crystal & symmetry & system & functional & result \\
\hline
Cu$_2$MoSe$_4$ & I-42m & strained +1.2% in shear between [100] and [001] & r2SCAN+rVV10 & median energy of optical transitions 3.434 eV; E$_{strained}$ − E$_{unstrained}$ 0.134 meV/atom; τ$_{shear}$ 0.148 GPa \\
Ca$_2$CdI$_2$O$_2$ & C2/m & - & r2SCAN meta-GGA & median energy of optical transitions 6.904 eV \\